NbRuCoPt [No. 47], biaxially strained by +1.5% in the (001) plane | BEEF-vdW | volume 14.6 Å³ per atom
Ba₃HfZr₂Sb₆ [No. 12] | DFT-HSE06 | theoretical band gap 0.00 eV
Ca₃Cu₂Cd₂P₄ [No. 164] | DFT-r2SCAN | lowest optical phonon at the zone centre (negative if imaginary) 59.31 cm⁻¹
Li₂InGa₄ [No. 12] | optB88-vdW (remark: doubtful: it includes the strain energy of another functional's geometry) | formation energy -0.12 eV per atom
YVSe₄ [No. 88] | PBEsol+U | theoretical smallest direct gap 0.441 eV
PtPdNi₃ [No. 44] | DFT-r2SCAN | density of states within about 0.2 eV of the Fermi level 0.986 states/eV per atom | spin polarisation near the Fermi level -70.22 % | largest spin moment on one atom 0.864 μB
ReTe₂Cl₁₂ [No. 2], +1.2% [001] uniaxial strain | GW (G0W0 from r2SCAN) | theoretical band gap 2.60 eV
HfMn₃Ga₈ [No. 156], pressure: 6 GPa | BLYP | magnetic moment 0.80 μB per atom
Ti₃MoCu₃ [No. 160] | SevenNet-0 (machine-learned potential) (remark: doubtful: it relaxed to a cell whose proportions differ from the given one's by over 8%) | lowest optical phonon at the zone centre (negative if imaginary) 28.32 cm⁻¹
MgVO₃ [No. 148], FM spin arrangement | r2SCAN-L | density of states within about 0.4 eV of the Fermi level 0.490 states/eV per atom | spin polarisation near the Fermi level 99.63 % | largest spin moment on one atom 0.981 μB
InGaAl2O6 [Cm] | DFT-PBEsol (remark: doubtful) | hole mass (harmonic mean over directions) 0.943 m_e
SnO [No. 31], biaxially strained by -1.5% in the (100) plane | r2SCAN+D3(BJ) | electron effective mass 0.33 electron masses
NiMn₂TiO₆ [No. 146] | DFT-HSE06 | hole mass (harmonic mean over directions) 1.495 m_e | largest spin moment on one atom 4.309 μB
PtSnSe₃ [No. 12] | r2SCAN+rVV10 | lattice constant a 15.60 Å | lattice constant b 3.748 Å | lattice constant c 9.687 Å | density 6.816 g/cm³ | mean distance to the nearest neighbour 2.487 Å | β of the conventional cell 108.6 °
SnB₂VO₆ [No. 148] | MACE-MPA-0 (machine-learned potential) (remark: doubtful: this method may have relaxed the cell to another structure than the given one) | volume 10.3 Å³ per atom
CuInSTe [No. 160] | WC (remark: doubtful) | mean Fermi velocity 3.636 10⁵ m/s